tetragonal SnAlY6 (space group P4/mmm, tetragonal) by r2SCAN → ρ(300 K) 107 micro-ohm cm
cubic Pt3Ir (space group Pm-3m, cubic), same cell size and shape as IrRh3 by r2SCAN → ρ(300 K) 6 micro-ohm cm
monoclinic AlIr (space group Pm, monoclinic), same cell size and shape as AgAl by PBEsol → ρ(300 K) 49 micro-ohm cm
orthorhombic AuIrMoV (space group Pmmm, orthorhombic), same cell size and shape as VMoIrRh by PBEsol → ρ(300 K) 19 micro-ohm cm